First-principles data

* ZnTi2Sb3 (space group P-4m2), neutral vacancy on the Sb sublattice (VSb) (5-fold site), cell size N_atoms = 24: hybrid DFT (HSE06) average DOS within approximately ±0.4 eV of the Fermi level 0.516 states/eV per atom
* Zn2Pd5La5 (space group C2/m), neutral antisite Pd on the Zn sublattice (PdZn), cell size N_atoms = 36: DFT-PBEsol average DOS within approximately ±0.4 eV of the Fermi level 0.652 states/eV per atom
* Ge10Si5C (space group Pm), P replacing Ge (PGe) (site 3 of 10), site fraction 1/20: r2SCAN+SOC average DOS within approximately ±0.4 eV of the Fermi level 0.113 states/eV per atom
* Sn2Ag5Au5 (space group C2/m): hybrid DFT (HSE06) average DOS within approximately ±0.4 eV of the Fermi level 0.237 states/eV per atom
* TaPdCu4 (space group F-43m), Ag substituting for Pd, 1 in 4: DFT-PBEsol average DOS within approximately ±0.4 eV of the Fermi level 0.447 states/eV per atom
* Mg2Rh5B2Ge (space group P4/mbm): optB88-vdW average DOS within approximately ±0.4 eV of the Fermi level 0.238 states/eV per atom
* NbPt3 (space group I4/mmm), Pd substituting for Pt (site 1 of 2), 16.7% Pd: vdW-DF3-opt2 average DOS within approximately ±0.4 eV of the Fermi level 0.542 states/eV per atom
* Nb4InTe4Se4 (space group F-43m): BEEF-vdW average DOS within approximately ±0.4 eV of the Fermi level 0.632 states/eV per atom
* NiCoMo2Si2 (space group R3m), Sb replacing Si (SbSi) (4-fold site), site fraction 1/8: DFT-PBEsol average DOS within approximately ±0.4 eV of the Fermi level 0.951 states/eV per atom
* Al2Cu3Ti (space group P6_3/mmc), Si replacing Al (SiAl), site fraction 1/12: DFT-PBEsol average DOS within approximately ±0.4 eV of the Fermi level 0.461 states/eV per atom
* NiAl8MoTa2 (space group P3m1): hybrid DFT (HSE06) average DOS within approximately ±0.4 eV of the Fermi level 0.194 states/eV per atom
* BiZnPd6 (space group P4/mmm): TASK average DOS within approximately ±0.4 eV of the Fermi level 0.615 states/eV per atom